According to r²SCAN+rVV10 shifted to the HSE06 gap, KGdMgSe3 [Cmcm] has a direct optical absorption onset E_onset at 1 μm⁻¹ of 3.42 eV, a calculated optical absorption onset relative to Eg of 0.17 eV, a direct optical absorption onset E_onset at 10 μm⁻¹ of 3.56 eV, an α at 589 nm (direct transitions only) of 0.00 per μm and a theoretical maximum power conversion efficiency of a 0.5 μm thick solar cell from direct absorption of 1.6 %.
According to r²SCAN+rVV10 shifted to the HSE06 gap, C8H16B2CaN4 [Ccce] has a direct optical absorption onset E_onset at 1 μm⁻¹ of 4.42 eV, a calculated optical absorption onset relative to Eg of 0.15 eV, a direct optical absorption onset E_onset at 10 μm⁻¹ of 4.63 eV, an α at 589 nm (direct transitions only) of 0.00 per μm and a theoretical maximum power conversion efficiency of a 0.5 μm thick solar cell from direct absorption of 0.0 %.
According to r²SCAN shifted to the HSE06 gap, calcium zinc oxysulfide (CaZnOS) [Cmc21] has a direct optical absorption onset E_onset at 1 μm⁻¹ of 4.02 eV, a calculated optical absorption onset relative to Eg of 0.08 eV, a direct optical absorption onset E_onset at 10 μm⁻¹ of 5.00 eV, an α at 589 nm (direct transitions only) of 0.00 per μm and a theoretical maximum power conversion efficiency of a 0.5 μm thick solar cell from direct absorption of 0.0 %.
According to r²SCAN shifted to the HSE06 gap, Gd2SiO4(CO3) [P-1] has a direct optical absorption onset E_onset at 1 μm⁻¹ of 6.90 eV, a calculated optical absorption onset relative to Eg of 0.13 eV, a direct optical absorption onset E_onset at 10 μm⁻¹ of 7.53 eV, an α at 589 nm (direct transitions only) of 0.00 per μm and a theoretical maximum power conversion efficiency of a 0.5 μm thick solar cell from direct absorption of 0.0 %.
According to r²SCAN+U shifted to the HSE06 gap, Na2MgMn2O6 [R-3] has a direct optical absorption onset E_onset at 1 μm⁻¹ of 4.04 eV, a calculated optical absorption onset relative to Eg of 0.19 eV, a direct optical absorption onset E_onset at 10 μm⁻¹ of 4.06 eV, an α at 589 nm (direct transitions only) of 0.00 per μm and a theoretical maximum power conversion efficiency of a 0.5 μm thick solar cell from direct absorption of 0.0 %.
At the r²SCAN shifted to the HSE06 gap level, BaCa3Si10O6N12 [P1] shows a direct optical absorption onset E_onset at 1 μm⁻¹ of 6.16 eV, a calculated optical absorption onset relative to Eg of 1.52 eV, a direct optical absorption onset E_onset at 10 μm⁻¹ of 6.73 eV, an α at 589 nm (direct transitions only) of 0.00 per μm and a theoretical maximum power conversion efficiency of a 0.5 μm thick solar cell from direct absorption of 0.0 %.
At the r²SCAN+U shifted to the HSE06 gap level, Cs2MnSiO4 [Cmc21] shows a direct optical absorption onset E_onset at 1 μm⁻¹ of 4.64 eV, a calculated optical absorption onset relative to Eg of 0.62 eV, a direct optical absorption onset E_onset at 10 μm⁻¹ of 6.58 eV, an α at 589 nm (direct transitions only) of 0.00 per μm and a theoretical maximum power conversion efficiency of a 0.5 μm thick solar cell from direct absorption of 0.0 %.
According to r²SCAN shifted to the HSE06 gap, perovskite CuSeO3 [Pnma] has a direct optical absorption onset E_onset at 1 μm⁻¹ of 3.68 eV, a calculated optical absorption onset relative to Eg of 0.57 eV, a direct optical absorption onset E_onset at 10 μm⁻¹ of 3.87 eV, an α at 589 nm (direct transitions only) of 0.00 per μm and a theoretical maximum power conversion efficiency of a 0.5 μm thick solar cell from direct absorption of 0.6 %.